Computed values

Calculations on C diffusion along the coincidence interface of Rh(111) with two sheets of graphene (matched at 13:16 surface cells, rotated by 13.9°, graphene strained by -1.6% and -1.6%) with rev-vdW-DF2 (remark: the same calculation in r2SCAN missed its lab check; an idealized interface) yield a segregation energy from the Rh lattice interior, most stable bulk site as reference (negative = stable segregation) of -0.41 eV. With r2SCAN meta-GGA, we obtain for Cl diffusion along the Σ9 (114)[1-10] symmetric tilt grain boundary in fcc Rh (remark: this method missed its lab check) a segregation energy from the Rh lattice interior, most stable bulk site as reference (negative = stable segregation) of -0.95 eV. With RPBE, we obtain for Ru diffusion along the Rh(111)/β-Si3N4(0001) coincidence interface (matched at 25:3 surface cells, rotated by 30°, Si3N4 strained by 2% and 2%) (remark: the same calculation in r2SCAN missed its lab check; an idealized interface; not relaxed in its magnetic state) a segregation energy from the Rh lattice interior, most stable bulk site as reference (negative = stable segregation) of -0.06 eV. Calculations on diffusion of Sn in the plane of the coincidence interface of Rh(111) with Si-terminated 3C-SiC(111) (matched at 4:3 surface cells, rotated by 30°, SiC strained by 0.7% and 0.7%) with DFT (PBEsol) (remark: the same calculation in r2SCAN missed its lab check; an idealized interface) yield a segregation energy from the Rh lattice interior, most stable bulk site as reference (negative = stable segregation) of -0.11 eV.